{"formula": "Al5NAs2PSb", "sg": "#8", "xc": "DFT (r2SCAN)", "volume [Å³/atom]": 20}